{"compound": "fluorinated m-HfO₂(1̄11) with 18.3 F/nm²", "system": "reaction Hf* + 4 F* + 4 H2(g) → Hf vacancy + HfH4(g) + 4 HF(g) at a top Hf atom (originally bonded to 6 F; already out on the surface, 6.3 Å from its lattice site), reconstructed surface, 1.31 nm² cell", "method": "ωB97M-V//r²SCAN+rVV10", "remark": "r2SCAN+rVV10 missed its lab check on which materials etch; the last uptake includes an O atom's return to its site; the surface has many rebuilt forms, and lower ones may exist; the surface is metastable, as it has a lower form", "overall reaction energy per atom removed [eV]": 11.60}